Calculated properties

Mn2AlSb in P21, (100) biaxial strain, ε = -0.8%
functional: PBE
mean density of states in a window of roughly ±0.2 eV centred on E_F: 0.496 states/eV per atom
spin polarization ratio near the Fermi energy: -45.91 %
maximum local spin moment: 2.313 Bohr magnetons
strain energy E_s: 1.222 meV atom⁻¹
average in-plane stress (σ_xx + σ_yy)/2 (tensile > 0): -1.725 GPa